Task: estimate the MACE-MPA-0 (machine-learned potential) result for tetragonal strontium lead zirconium oxide (SrPbZr2O6) (I-42m) (+3% (001) biaxial strain, out-of-plane dimension fixed).
Answer: E_strain 24.37 meV per atom and avg. in-plane stress (+ = tension) 8.380 GPa

Q: What does DFT (PBE) give for orthorhombic ordered GaAs0.25Sb0.75 (Amm2)?
A: The average volume per atom is 28 Å^3/atom.